* radium oxide (RaO), (11-20)-oriented film, film thickness ~12 Å: HSE conduction band minimum below the vacuum level 0.7 eV
* Nb4N5 (I4/m), substitutional P on the N site (PN) (5-fold site), substitution level 1/20: r²SCAN a 6.918 Å, length of lattice vector c 4.332 Å, mean dopant-site bond length (CN = 5) 2.419 Å, change in cell volume per atom 2.337 %
* MgLa2FeSe3S3 (R3): rMS-RPBEl density of states within about 0.4 eV of the Fermi energy 0.479 states/eV per atom, spin polarisation near the Fermi level -66.13 %, highest spin moment of any atom 1.445 μ_B
* LiNbO3-type magnesium titanate, substitutional Ir on the Mg site (IrMg), substitution level 1/8: MACE-MPA-0 (machine-learned potential) energy of substitution 6.3 eV
* MgTi2Pt2 (P4/mbm), (100) surface, 7.5 Å film: HSE12s work function 4.2 eV
* AuCuIn2Te4 (I-4): optB86b-vdW computed occupied-unoccupied gap 0.000 eV
* Sc2Co2Si (C2/m), neutral vacancy on the Co sublattice (VCo), supercell size: 35 atoms: GGA-PBEsol density of states within about 0.4 eV of the Fermi energy 0.936 states/eV per atom
* mcbirneyite (copper(II) orthovanadate), (001) facet, thickness t = 12.1 Å: r²SCAN conduction band minimum below the vacuum level 6.1 eV